First-principles data

1. rhombohedral Li2KAsI6 (R-3): GGA-PBEsol (remark: without LO-TO splitting) highest phonon wavenumber at q = 0 (without LO–TO splitting) 264 cm-1
2. ZrCu4Mg (F-43m): HSE (remark: without LO-TO splitting) highest phonon wavenumber at q = 0 (without LO–TO splitting) 292 cm-1
3. trigonal In3LaAs2 (P-3m1): PET-MAD-S 1.6 (machine-learned potential) (remark: without LO-TO splitting) highest phonon wavenumber at q = 0 (without LO–TO splitting) 135 cm-1
4. Co2Ga2Sn (P-3m1): r²SCAN (remark: without LO-TO splitting) highest phonon wavenumber at q = 0 (without LO–TO splitting) 274 cm-1
5. CaZnTi4O8 (Amm2): MACE-MPA-0 (machine-learned potential) (remark: without LO-TO splitting) highest phonon wavenumber at q = 0 (without LO–TO splitting) 520 cm-1
6. TiS2, sheet: GFN1-xTB (tight binding) (remark: without LO-TO splitting) highest phonon wavenumber at q = 0 (without LO–TO splitting) 306 cm-1
7. trigonal VHf2Se6 (P-31m): rVV10 (remark: without LO-TO splitting) highest phonon wavenumber at q = 0 (without LO–TO splitting) 229 cm-1
8. beta-BaCu2S2, +1.5% uniaxial strain along [110], other dimensions held: GGA-PBEsol (remark: without LO-TO splitting) highest phonon wavenumber at q = 0 (without LO–TO splitting) 293 cm-1
9. monoclinic BaSrPb2S4 (P2/m): PET-MAD-S 1.6 (machine-learned potential) (remark: without LO-TO splitting) highest phonon wavenumber at q = 0 (without LO–TO splitting) 249 cm-1
10. C4H8N2O4 (C2/m): rVV10 (remark: without LO-TO splitting) highest phonon wavenumber at q = 0 (without LO–TO splitting) 3130 cm-1
11. hexagonal HfNb6P4 (P-6m2): GGA-PBEsol (remark: without LO-TO splitting) highest phonon wavenumber at q = 0 (without LO–TO splitting) 450 cm-1
12. YSc2GaC (P4/mmm): MACE-MPA-0 (machine-learned potential) (remark: without LO-TO splitting) highest phonon wavenumber at q = 0 (without LO–TO splitting) 408 cm-1
13. trigonal NiRu4Al5 (P3m1): PET-OMat-S (machine-learned potential) (remark: without LO-TO splitting) highest phonon wavenumber at q = 0 (without LO–TO splitting) 358 cm-1
14. Au2WSe (R-3m): GGA-PBEsol (remark: without LO-TO splitting) highest phonon wavenumber at q = 0 (without LO–TO splitting) 123 cm-1
15. tetragonal Ca3YPt4 (I4/mmm): PET-OMAD-S (machine-learned potential) (remark: without LO-TO splitting) highest phonon wavenumber at q = 0 (without LO–TO splitting) 255 cm-1
16. orthorhombic HfTi2N (Cmmm): SevenNet-l3i5 (machine-learned potential) (remark: without LO-TO splitting) highest phonon wavenumber at q = 0 (without LO–TO splitting) 480 cm-1
17. In3Al2Sb3P2 (C2/m): PET-MAD-S 1.6 (machine-learned potential) (remark: without LO-TO splitting) highest phonon wavenumber at q = 0 (without LO–TO splitting) 290 cm-1
18. L10 PdHg: r²SCAN (remark: without LO-TO splitting) highest phonon wavenumber at q = 0 (without LO–TO splitting) 155 cm-1
19. rhombohedral InSb3Al4N8 (R3m): PET-OMat-S (machine-learned potential) (remark: without LO-TO splitting) highest phonon wavenumber at q = 0 (without LO–TO splitting) 740 cm-1
20. hexagonal Hf4GaGeSi2 (P-6m2): GGA-PBEsol (remark: without LO-TO splitting) highest phonon wavenumber at q = 0 (without LO–TO splitting) 385 cm-1
21. Cr5Mn (Cmmm): MEAM (force field) (remark: without LO-TO splitting) highest phonon wavenumber at q = 0 (without LO–TO splitting) 266 cm-1
22. Ti2Mn2Ir2AlGe (P-4m2): PET-OMat-S (machine-learned potential) (remark: without LO-TO splitting) highest phonon wavenumber at q = 0 (without LO–TO splitting) 378 cm-1
23. monoclinic Au2In2S3Te (C2): GGA-PBEsol (remark: without LO-TO splitting) highest phonon wavenumber at q = 0 (without LO–TO splitting) 331 cm-1
24. monoclinic MgWSe4 (P2/c): PET-OMAD-S (machine-learned potential) (remark: without LO-TO splitting) highest phonon wavenumber at q = 0 (without LO–TO splitting) 264 cm-1
25. tetragonal Ti4CoAg (P4/mmm): EAM (force field) (remark: doubtful: it relaxed to a cell whose proportions differ from the given one's by over 8%; without LO-TO splitting) highest phonon wavenumber at q = 0 (without LO–TO splitting) 285 cm-1
26. BaMgSbH (P4/nmm): PBEsol+D3 (remark: without LO-TO splitting) highest phonon wavenumber at q = 0 (without LO–TO splitting) 785 cm-1
27. tetragonal Nb2Ir3 (I4/mmm): PET-OMat-S (machine-learned potential) (remark: without LO-TO splitting) highest phonon wavenumber at q = 0 (without LO–TO splitting) 246 cm-1
28. trigonal In4Al2P3As3 (P3m1): GGA-PBEsol (remark: without LO-TO splitting) highest phonon wavenumber at q = 0 (without LO–TO splitting) 436 cm-1
29. tetragonal Ni2AuZn (P4/mmm): HISS (remark: doubtful: the cell isn't fully relaxed; without LO-TO splitting) highest phonon wavenumber at q = 0 (without LO–TO splitting) 207 cm-1
30. Ba2IrN6 (Fm-3m): HSE (remark: without LO-TO splitting) highest phonon wavenumber at q = 0 (without LO–TO splitting) 617 cm-1
31. trigonal Mn3Fe2Ni (P3m1): GGA-PBEsol (remark: without LO-TO splitting) highest phonon wavenumber at q = 0 (without LO–TO splitting) 292 cm-1
32. monoclinic Rh6Cu3AlIn2 (C2/m): r²SCAN (remark: without LO-TO splitting) highest phonon wavenumber at q = 0 (without LO–TO splitting) 344 cm-1